First-principles data

compound  space group  system  theory  remark  surface energy [J/m2]
MgZn2-type HfAl2(11-20) slab  -  -  PBEsol  -  1.75
Zn2GaPN4(101) slab  I-4, no. 82  -  r2SCAN  may be polar  2.32
ZnSiAs2  P-42c  (211) surface  r2SCAN  -  0.82
ordered FeAs0.5P1.5(001) slab  Pm, no. 6  non-spin-polarized  r2SCAN+rVV10  -  1.85
Ti3NiSi3(113) slab  C2/m, no. 12  non-spin-polarized  r2SCAN  -  1.98
RhSF  P42/mmc  (102) surface  r2SCAN  perhaps lowered by a distortion  0.85
(NH4)6Tl3Mg8RuF27(110) slab  P1, no. 1  -  r2SCAN  perhaps lowered by a distortion  0.73
Mg5TeSe3S(101) slab  P2_1, no. 4  -  r2SCAN  -  0.49